Simulation summary

orthorhombic Mo4NbSi [Amm2], +2% uniaxial deformation along [001], cell otherwise fixed | PET-OMat-S (machine-learned potential) | lowest optical phonon at the zone centre (negative if imaginary) 79.48 cm⁻¹
orthorhombic Fe2O5Sr3 [Immm], 6 GPa | SevenNet-l3i5 (machine-learned potential) | lowest optical phonon at the zone centre (negative if imaginary) 67.85 cm⁻¹
rhombohedral BY2 [R-3m], at the lattice parameters of Y2C | HSE | lowest optical phonon at the zone centre (negative if imaginary) -192.0 cm⁻¹
monoclinic FInMoO4 [C2/m], +3% [001] uniaxial strain | GGA-PBEsol | lowest optical phonon at the zone centre (negative if imaginary) 23.80 cm⁻¹ | mean electronic relative permittivity 3.003 | long-wavelength refractive index (mean over directions) 1.733
orthorhombic Cu5Mg [Cmmm] | MACE-MPA-0 (machine-learned potential) | lowest optical phonon at the zone centre (negative if imaginary) 126.5 cm⁻¹
Heusler AlPd2Zr, ε_biax = +2% in the (001) plane | MACE-MPA-0 (machine-learned potential) | lowest optical phonon at the zone centre (negative if imaginary) 88.33 cm⁻¹
tetragonal Ti2Tl [I4/mmm] | GGA-PBEsol | lowest optical phonon at the zone centre (negative if imaginary) 153.0 cm⁻¹
NaDyS2 [R-3m], +2% biaxial strain in the (11-20) plane | MACE-MPA-0 (machine-learned potential) | lowest optical phonon at the zone centre (negative if imaginary) 102.8 cm⁻¹
orthorhombic Au3GaSr2 [Pmm2] | HSE | lowest optical phonon at the zone centre (negative if imaginary) 49.90 cm⁻¹
HgZn4Te5 [I-4m2], at 8 GPa | SevenNet-0 (machine-learned potential) | lowest optical phonon at the zone centre (negative if imaginary) 13.93 cm⁻¹
trigonal Al2GaP3 [P3m1], +2% [0001] uniaxial strain | GGA-PBEsol | lowest optical phonon at the zone centre (negative if imaginary) 81.43 cm⁻¹ | mean lattice thermal conductivity at 300 K 42.41 W/(m K) | lattice thermal conductivity across the c axis at 300 K 48.30 W/(m K) | lattice thermal conductivity along the c axis at 300 K 30.64 W/(m K) | mean lattice thermal conductivity at 300 K with a single isotope of each element 43.39 W/(m K)
orthorhombic Cl5SbSr4 [Immm], at the lattice parameters of Ba4SbCl5 | GGA-PBEsol | lowest optical phonon at the zone centre (negative if imaginary) -55.52 cm⁻¹ | mean electronic relative permittivity 3.671 | long-wavelength refractive index (mean over directions) 1.916
tetragonal AgCd2GaO4 [I-42m] | GGA-PBEsol | lowest optical phonon at the zone centre (negative if imaginary) 50.80 cm⁻¹
tetragonal Ga6NbTi [P4/mmm] | SevenNet-0 (machine-learned potential) | lowest optical phonon at the zone centre (negative if imaginary) 53.51 cm⁻¹
hexagonal BBaFMgO3 [P-6] | GGA-PBEsol | lowest optical phonon at the zone centre (negative if imaginary) 129.8 cm⁻¹ | mean electronic relative permittivity 2.897 | long-wavelength refractive index (mean over directions) 1.702 | birefringence (extraordinary less ordinary index) -0.030
orthorhombic CNTi2W2 [Imm2] | GGA-PBEsol | lowest optical phonon at the zone centre (negative if imaginary) 119.2 cm⁻¹ | electron-phonon coupling constant λ 0.691 | electrons' mean free path at 300 K 2.555 nm